DFT results

glassy AlF3, reaction AlCl* + F* + SiCl4(g) → AlCl2* + SiFCl3(g) at a top Al atom (originally bonded to 5 F), periodic surface cell, 1.39 nm² in area
functional: rev-vdW-DF2//r2SCAN+rVV10
remark: not checked against measurements; one site of one small amorphous model
ligand-uptake reaction energy: -0.04 eV